Within RPA@r²SCAN, In<sub>2</sub>SbN in P-4m2, tetragonal (remark: doubtful: it includes the strain energy of another functional's geometry) is found to have an energy of mixing from InSb and InN in the F-43m structure of 374.9 meV/atom. Within HISS, In4SbN3 in P-43m (remark: doubtful: it includes the strain energy of another functional's geometry) is found to have an energy of mixing from InSb and InN in the F-43m structure of 405.0 meV/atom.